DFT results

formula	case	theory	remark	result
hydrolysis of the Si–O bond in the SiO2 cluster model SiF3-OSi(OSiH3)3 by H2O in aqueous solution	in neat water with 3 additional explicit waters, associative route	PBE0-D3(BJ)/SMD//B3LYP-D4	this method missed its lab check	Gibbs energy barrier at 25 °C (largest rise from the reactants or any minimum reached first) 38.2 kJ/mol; log10 of the Eyring rate per bond in s⁻¹ (25 °C, in pure water) 6.1
the aqueous cleavage of the Si-N bond of SiF3-NH2 (a cluster model of silicon nitride) by acid hydrolysis with H3O⁺	3 further explicit waters, etchant at 1 mol/L, associative path	r2SCAN-D4/SMD//B3LYP-D4	this method missed its lab check; probably too high, as the hydronium must stay beside the bond; ωB97M-V's Si-N barriers are far below those from measured etch rates	Gibbs energy barrier at 25 °C (largest rise from the reactants or any minimum reached first, even off the path) 57.5 kJ/mol; log10 of the Eyring rate per bond in s⁻¹ (25 °C, 1 mol/L of etchant) 2.7
Si–N bond cleavage in Si(NHSiH3)2(OH)-NHSiH3 (a silicon nitride cluster model) by OH⁻ with N(CH3)4⁺ in aqueous solution	associative mechanism, 3 additional explicit waters, preformed etchant complex at 1 mol/L	PBE0-D3(BJ)/SMD//B3LYP-D4	this method missed its lab check; ωB97M-V's Si-N barriers are far below those from measured etch rates	Gibbs energy barrier at 25 °C (largest rise from the reactants or any minimum reached first) 63.2 kJ/mol; log10 of the Eyring rate per bond in s⁻¹ (25 °C, 1 mol/L of preassociated etchant) 1.7
wet-etch step in which aqueous OH⁻ breaks the Ge-Si bond of the SiGe cluster model Ge(OH)2F-SiH3	3 additional explicit water molecules, 1 M etchant, associative mechanism	ωB97M-V/C-PCM//B3LYP-D4	this method missed its lab check; ωB97M-V's barriers for Ge and SiGe are far above those from measured etch rates	Gibbs energy barrier at 25 °C (largest rise from the reactants or any minimum reached first) 110.0 kJ/mol; log10 of the Eyring rate per bond in s⁻¹ (25 °C, 1 mol/L of etchant) -6.5
aqueous cleavage of the Si-O bond of SiH-O at a corner of the cage Si4O6, whose other corners bear H (a cluster model of hydrogen silsesquioxane) by HF2⁻	3 additional explicit water molecules, 1 M etchant, associative mechanism	LC-ωPBE-D3(BJ)/SMD//B3LYP-D4	this method missed its lab check; rough, as its top isn't a saddle	Gibbs energy barrier at 25 °C (largest rise from the reactants or any minimum reached first) 34.2 kJ/mol; log10 of the Eyring rate per bond in s⁻¹ (25 °C, 1 mol/L of etchant) 6.8
aqueous Ge-O scission with NH3 as the etching species (Ge(OH)3-OGe(OH)3 cluster for GeO2)	microsolvated by 3 extra waters, 1 mol/L etchant, associative route, not the most favorable path found	LC-ωPBE-D3(BJ)/SMD//B3LYP-D4	this method missed its lab check	Gibbs energy barrier at 25 °C (largest rise from the reactants or any minimum reached first) 69.0 kJ/mol
the aqueous cleavage of the Si-N bond of Si(NH2)(OH)2-NH2 (a cluster model of silicon nitride) by water	3 further explicit waters, in pure water, a second alternative to the lowest path found, associative path	ωB97M-V/C-PCM//B3LYP-D4	this method missed its lab check; ωB97M-V's Si-N barriers are far below those from measured etch rates	Gibbs energy barrier at 25 °C (largest rise from the reactants or any minimum reached first) 71.2 kJ/mol
Si–Ge bond cleavage in SiH(OH)2-GeH3 (a cluster model of SiGe) by F⁻ in aqueous solution	3 additional explicit water molecules, 1 M etchant, associative mechanism	ωB97M-V/SMD//B3LYP-D4	this method missed its lab check; ωB97M-V's barriers for Ge and SiGe are far above those from measured etch rates	Gibbs energy barrier at 25 °C (largest rise from the reactants or any minimum reached first) 39.2 kJ/mol; log10 of the Eyring rate per bond in s⁻¹ (25 °C, 1 mol/L of etchant) 5.9; log10 of the second-order Eyring rate constant per bond in L mol⁻¹ s⁻¹ (25 °C, dilute limit) 5.9